DFT results

## TiNi2B2 in I4/mmm
rMS-RPBEl results
electronic DOS in a window of about ±0.2 eV centered on the Fermi energy: 0.551 states/eV per atom

## Zr6PtZn in Pm-3
GGA-PBEsol results
electronic DOS in a window of about ±0.2 eV centered on the Fermi energy: 1.271 states/eV per atom
arithmetic mean of the Voigt and Reuss shear moduli: 38.79 GPa
VRH Young's modulus: 105.2 GPa
single-crystal elastic constant C11: 206.0 GPa
single-crystal elastic constant C12: 79.50 GPa
single-crystal elastic constant C44: 27.65 GPa

## WNbSiN in Pmm2
GGA-PBEsol results
electronic DOS in a window of about ±0.2 eV centered on the Fermi energy: 0.385 states/eV per atom
mean Fermi speed: 4.685 10⁵ m/s
arithmetic mean of the Voigt and Reuss shear moduli: 94.44 GPa
VRH Young's modulus: 251.8 GPa
free-carrier plasma energy averaged over all directions: 4.509 eV
direction-averaged resistivity scaling figure of merit (ρ_0λ): 15.15 10⁻¹⁶ Ω m²

## Sc2ZrIn in P4/mmm, -1% biaxial strain in the (001) plane
r²SCAN results
electronic DOS in a window of about ±0.2 eV centered on the Fermi energy: 0.863 states/eV per atom
mean Fermi speed: 3.107 10⁵ m/s
E_strained − E_unstrained: 1.221 meV/atom
⟨σ_∥⟩ (tension positive): -0.689 GPa

## TaMoW2 in P2/m
GGA-PBEsol results
electronic DOS in a window of about ±0.2 eV centered on the Fermi energy: 0.377 states/eV per atom
mean Fermi speed: 7.635 10⁵ m/s
arithmetic mean of the Voigt and Reuss shear moduli: 127.3 GPa
VRH Young's modulus: 332.4 GPa
free-carrier plasma energy averaged over all directions: 6.881 eV
direction-averaged resistivity scaling figure of merit (ρ_0λ): 9.345 10⁻¹⁶ Ω m²

## eta-AuSn4 in Ccce, +1.6% (010) biaxial strain, out-of-plane dimension fixed
HSE results
electronic DOS in a window of about ±0.2 eV centered on the Fermi energy: 0.408 states/eV per atom
E_strained − E_unstrained: 4.823 meV/atom
⟨σ_∥⟩ (tension positive): 1.906 GPa

## HgGaSTe in P-3m1
vdW-DF3-opt2 results
electronic DOS in a window of about ±0.2 eV centered on the Fermi energy: 0.235 states/eV per atom

## CrIr3 in Pm-3m
r²SCAN results
electronic DOS in a window of about ±0.2 eV centered on the Fermi energy: 0.661 states/eV per atom
mean Fermi speed: 5.983 10⁵ m/s
spin polarization around the Fermi energy: 41.32 %
maximum site-projected spin moment: 2.409 μB

## Y2HfIn2 in Immm
GGA-PBEsol results
electronic DOS in a window of about ±0.2 eV centered on the Fermi energy: 1.064 states/eV per atom
arithmetic mean of the Voigt and Reuss shear moduli: 36.21 GPa
VRH Young's modulus: 92.87 GPa
free-carrier plasma energy averaged over all directions: 3.035 eV
direction-averaged resistivity scaling figure of merit (ρ_0λ): 17.50 10⁻¹⁶ Ω m²
Poisson's ratio (Voigt–Reuss–Hill average): 0.282

## Cr4Pd in Fmmm, in the unit cell of V4Pd
HSE03 results
electronic DOS in a window of about ±0.2 eV centered on the Fermi energy: 0.798 states/eV per atom

## NbNi4 in I4/m
DFT-LDA results
electronic DOS in a window of about ±0.2 eV centered on the Fermi energy: 1.172 states/eV per atom

## V6WSn in Pm-3
HSE results
electronic DOS in a window of about ±0.2 eV centered on the Fermi energy: 0.580 states/eV per atom
arithmetic mean of the Voigt and Reuss shear moduli: 84.87 GPa
VRH Young's modulus: 223.8 GPa
single-crystal elastic constant C11: 334.3 GPa
single-crystal elastic constant C12: 140.7 GPa
single-crystal elastic constant C44: 77.72 GPa

## Ru6Ge2Si in P-6, in the unit cell of Pd6Ge2Si
DFT-LDA results
electronic DOS in a window of about ±0.2 eV centered on the Fermi energy: 1.502 states/eV per atom

## Fe5Ni in P4/mmm, uniaxially strained by -1.5% along [001]
rev-vdW-DF2 results
remark: not the ground state
electronic DOS in a window of about ±0.2 eV centered on the Fermi energy: 0.940 states/eV per atom
spin polarization around the Fermi energy: -25.34 %
maximum site-projected spin moment: 2.453 μB

## In5Sn in C2/m
GGA-PBEsol results
electronic DOS in a window of about ±0.2 eV centered on the Fermi energy: 0.424 states/eV per atom
free-carrier plasma energy averaged over all directions: 9.235 eV
direction-averaged resistivity scaling figure of merit (ρ_0λ): 8.188 10⁻¹⁶ Ω m²

## GeSi7C2 in R3m, at 6 GPa
GGA-PBEsol results
electronic DOS in a window of about ±0.2 eV centered on the Fermi energy: 0.149 states/eV per atom

## Nb2CoIr3 in R-3m
HSE results
remark: doubtful: the cell isn't fully relaxed
electronic DOS in a window of about ±0.2 eV centered on the Fermi energy: 0.612 states/eV per atom
spin polarization around the Fermi energy: 5.95 %
maximum site-projected spin moment: 2.093 μB

## Ti2V2CN3 in Imm2
HSE12+SOC results
remark: doubtful: the cells may be in different spin or electronic states, so their differences needn't come from the stated change
electronic DOS in a window of about ±0.2 eV centered on the Fermi energy: 0.252 states/eV per atom

## ZrTaNb2N4 in P3m1
HSE results
electronic DOS in a window of about ±0.2 eV centered on the Fermi energy: 0.155 states/eV per atom

## TaP4 in C2/c
HSE results
electronic DOS in a window of about ±0.2 eV centered on the Fermi energy: 0.285 states/eV per atom

## Al3Zr in P4/mmm
r²SCAN+rVV10 results
electronic DOS in a window of about ±0.2 eV centered on the Fermi energy: 0.688 states/eV per atom
mean Fermi speed: 4.511 10⁵ m/s

## LaY2NC2 in P-3m1, +2% biaxial strain in the (0001) plane
r²SCAN+SOC results
electronic DOS in a window of about ±0.2 eV centered on the Fermi energy: 1.072 states/eV per atom
E_strained − E_unstrained: 10.07 meV/atom
⟨σ_∥⟩ (tension positive): 4.475 GPa

## Ge6SiC in R3m, +0.5% uniaxial strain along [0001]
GGA-PBEsol results
electronic DOS in a window of about ±0.2 eV centered on the Fermi energy: 0.088 states/eV per atom
E_strained − E_unstrained: 0.269 meV/atom
uniaxial stress σ (positive in tension): 0.871 GPa

## Ti2HfNbRu4 in P4/mmm
r²SCAN+D3(BJ) results
electronic DOS in a window of about ±0.2 eV centered on the Fermi energy: 0.437 states/eV per atom

## Ba2ZrTaO6 in Fm-3m, on the lattice of Ba2TiTaO6
GGA-PBEsol results
electronic DOS in a window of about ±0.2 eV centered on the Fermi energy: 0.172 states/eV per atom

## Au2AgCu2Sn in P-4m2
DFT-LDA results
electronic DOS in a window of about ±0.2 eV centered on the Fermi energy: 0.368 states/eV per atom

## Ca3Ag2 in P-3m1
DFT-LDA results
electronic DOS in a window of about ±0.2 eV centered on the Fermi energy: 0.862 states/eV per atom

## TiFeB2 in Amm2
SCAN results
electronic DOS in a window of about ±0.2 eV centered on the Fermi energy: 0.247 states/eV per atom
mean Fermi speed: 3.232 10⁵ m/s
spin polarization around the Fermi energy: 31.00 %
maximum site-projected spin moment: 2.118 μB

## TiRu2 in Cmmm
SG4 results
electronic DOS in a window of about ±0.2 eV centered on the Fermi energy: 1.168 states/eV per atom

## GaAl4N2As3 in R3m, ε_biax = +0.75% in the (0001) plane
r²SCAN+SOC results
electronic DOS in a window of about ±0.2 eV centered on the Fermi energy: 0.033 states/eV per atom
E_strained − E_unstrained: 1.188 meV/atom
⟨σ_∥⟩ (tension positive): 1.451 GPa

## Ag2CuSn in Amm2
GGA-PBEsol results
electronic DOS in a window of about ±0.2 eV centered on the Fermi energy: 0.279 states/eV per atom
free-carrier plasma energy averaged over all directions: 7.228 eV
direction-averaged resistivity scaling figure of merit (ρ_0λ): 10.85 10⁻¹⁶ Ω m²

## Ca4CuZn in P4/mmm
SG4 results
electronic DOS in a window of about ±0.2 eV centered on the Fermi energy: 0.953 states/eV per atom